Calculated properties

Task: estimate the HSE06 result for Ir2AgPt3Ni2Al8 (Amm2).
Answer: density of states within about 0.4 eV of the Fermi level 0.231 states/eV per atom

Q: What does v2-sregTM give for Fe2PdPtTe8 (C2/m) (+2% biaxial strain in the (001) plane, other dimensions held)?
A: The density of states within about 0.4 eV of the Fermi level is 0.530 states/eV per atom, the spin polarisation near the Fermi level is -27.89 % and the largest spin moment on one atom is 1.209 μB.

Task: estimate the HSE06 result for CoFeY2Ge4 (P1).
Answer: density of states within about 0.4 eV of the Fermi level 0.346 states/eV per atom

Task: estimate the BEEF-vdW result for Pd2Co (Immm) (all spins aligned parallel).
Answer: density of states within about 0.4 eV of the Fermi level 1.181 states/eV per atom, spin polarisation near the Fermi level -72.01 % and largest spin moment on one atom 2.075 μB